Simulation summary

When the (100) surface of Pb5S4Se in I4/m (9.4 Å film) is calculated with PET-MAD-S 1.6 (machine-learned potential), the surface energy is 0.30 J/m2.
When the (10-11) Al7In6 surface in R-3m, rhombohedral (9.5 Å thick) is calculated with HISS (remark: doubtful: it includes the strain energy of another functional's geometry), the surface energy is 0.61 J/m2.